DFT results

We ran LAK on Y$_4$ZrTa$_3$As$_4$ in C2/m and found that its calculated VBM–CBM gap is 0.00 eV. We ran HISS on NbVW in P$\bar{3}$m1 (remark: doubtful: it relaxed to a cell whose proportions differ from the given one's by over 8%) and found that its polycrystalline transverse sound velocity is 2.451 km s⁻¹ and its θ$_D$ from the mean sound velocity is 329.3 K. We ran PBEsol+DMFT on YNi$_2$P$_2$ in P$\bar{3}$m1 (on the lattice of ScNi2P2) and found that its largest paramagnetic-state d-shell local moment at long times is 0.068 μB, its maximum equal-time d-shell moment is 1.015 μB and its m*/m$_{band}$ is 1.167. We ran MACE-MPA-0 (machine-learned potential) on AgCoP in F$\bar{4}$3m and found that its cell volume per atom is 14.8 A^3/atom. We ran r²SCAN on Pt$_6$Ag$_2$B in Fm$\bar{3}$m and found that its D$_{calc}$ is 17.23 g/cm^3, its ⟨d$_{NN}$⟩ is 2.273 Å, its unit-cell parameter a is 8.137 Å and its average Pt-site bond length (first coordination sphere) is 2.100 Å. We ran DD-r2SCANH on ordered Mg$_{0.5}$Cd$_{0.5}$S in I4$_1$/amd and found that its calculated VBM–CBM gap is 2.16 eV. We ran LDA on GaIn2BP4 in Amm2 and found that its cell volume per atom is 19.8 A^3/atom. When BaSrMg$_4$Cu$_4$ in Cmmm is calculated with PET-OMat-S (machine-learned potential), the compression modulus is 38 GPa.